First-principles data

monoclinic hafnium oxide, Ru substitutional on Hf, charge state -2
functional: r2SCAN
mean QTAIM charge q(Hf) of 2 atoms 3.3 Å from the centre of the defect: 2.63 e
net Bader charge of one hafnium atom located 3.4 Å from the centre of the defect: 2.64 e
net Bader charge of one oxygen atom located 3.4 Å from the centre of the defect: -1.30 e
net Bader charge of one hafnium atom located 3.5 Å from the centre of the defect: 2.65 e
net Bader charge of one hafnium atom located 3.6 Å from the centre of the defect: 2.63 e
net Bader charge of one oxygen atom located 3.6 Å from the centre of the defect: -1.29 e